Computed values

DFT (r2SCAN) gives Cd<sub>2</sub>Se<sub>7</sub>O<sub>16</sub> (space group No. 1) a density of 4.25 g/cm³, an energy above competing phases of 58 meV/atom and a cohesive energy of 3.43 eV/atom.